DFT results

(001) facet of monoclinic-phase HfO₂, fluorinated to 7.6 bridging F per nm², surface O atom (bonded to 2 Hf, and to Cl of the adsorbate; 0.2 Å below the adsorbate-free surface's top heavy atom) beside reacted ClF3 (split into ClF2 (on O) and F (on Hf)), at a coverage of 0.95/nm²
functional: HSE06 ΔSCF on r2SCAN+rVV10 geometries
remark: its lab check passed, but had no case like this; one of several forms of this termination; the surface is metastable, as it has a lower form; other products may be lower
core-level O 1s binding energy (from the vacuum level of the adsorbate-free surface, calibrated to one measured line): 537.03 eV
core-level O 1s binding-energy shift (relative to the substrate's own line): 0.55 eV